Pb2SnTiO6 in Fm-3m, no. 225 by DFT-r2SCAN -> formation energy -2.1 eV per atom
In2Al4As5P in P3m1, no. 156 by r2SCAN+D3(BJ) (remark: doubtful: it includes the strain energy of another functional's geometry) -> formation energy -0.5 eV per atom